Within DFT (LDA), InGaAlSb3 (space group Cmc21) is found to have an E_form of -0.13 eV per atom. ordered Ti2Mg0.25Cd0.75 (space group #12) was studied in DFT-HSE06, where its E_form equals -0.07 eV per atom. Within DFT (LDA), Sn2Zn2SSe3 (space group R3m) is found to have an E_form of -0.42 eV per atom. Within DFT-PBEsol, SnHg2Cd2S5 (space group Imm2) is found to have an E_form of -0.35 eV per atom. Mo3Ag (space group P2/m) was studied in DFT-PBEsol, where its E_form equals 0.37 eV per atom. Within DFT-r2SCAN, In3Al2As4Sb (space group #160) is found to have an E_form of -0.40 eV per atom. InAl4GaN6 (space group #8) was studied in DFT-r2SCAN, where its E_form equals -1.20 eV per atom. Sr8RuIr3 (space group Pm-3m) was studied in LAK (remark: doubtful: it includes the strain energy of another functional's geometry), where its E_form equals -0.01 eV per atom.